## decomposition of adsorbed SiH3N(C(CH3)(NCH3))(CH3) to adsorbed SiH2N(C(CH3)(NCH3))(CH3) and adsorbed H over Rh(111)
r2SCAN+rVV10//rev-vdW-DF2 results
remark: the same calculation in rev-vdW-DF2 missed its lab check; it probably has a faster way to split; only an estimate, as no saddle converged; the slab's lower magnetic state isn't used; a reactant or product has no intact minimum
energy of the transition state relative to the gas-phase reactant: -0.67 eV

## N2H4* → 2 NH2* on Cp-precovered Ru(0001) (1.9 Cp/nm²), 1.59 nm² cell
optB88-vdW//rev-vdW-DF2 results
remark: the same calculation in rev-vdW-DF2 missed its lab check on clean surfaces' barriers; any barrier to entering the layer is left out
energy of the transition state relative to the gas-phase reactant: -0.96 eV

## the reaction Mo(C6H6)2* → Mo(cyclo[CCHCHCHCHCH])(C6H6)* + H* on Mo(110) precovered with 1.1 C6H6 per nm², 1.75 nm² cell
r2SCAN+rVV10//rev-vdW-DF2 results
remark: the same calculation in rev-vdW-DF2 missed its lab check on clean surfaces' barriers; any barrier to entering the layer is left out
energy of the transition state relative to the gas-phase reactant: -1.21 eV